DFT results

At the DFT (r2SCAN) level, the Si_Al–O_Ni pair with O off-center in NiAl (No. 221) (CsCl structure, supercell of 108 lattice sites, interatomic distance 2.63 Å, site-to-site distance 2.48 Å, 1 shared host neighbour(s), O bonded to 3 Al and 1 Ni) shows a shortest O-Al distance of 1.80 Å and a displacement of O off the lattice site of 1.18 Å.